DFT results

| Compound | Case | Theory | Remark | Energy position of peak 5 of 5 in the O K-edge X-ray absorption near-edge structure [eV] |
|---|---|---|---|---|
| InGaZnO4 (amorphous, quench rate = 270 K/ps) | O atom (neighbours Ga at 1.84 Å (which has 4 O), Zn at 2.02 Å (4 O), In at 2.03 Å (4 O); 3.01 Å from the defect) at an O vacancy (charge 0; the missing O was bonded to 1 In and 2 Zn; nearest metals Zn at 1.7 Å, Zn at 1.7 Å, In at 2.5 Å, Ga at 3.6 Å and Zn at 3.6 Å), broadening of 1 eV, energy axis shifted so the ZnO peak matches experiment | r2SCAN with a full core hole | such values missed their lab check; a learned potential made the glass | 545.7 |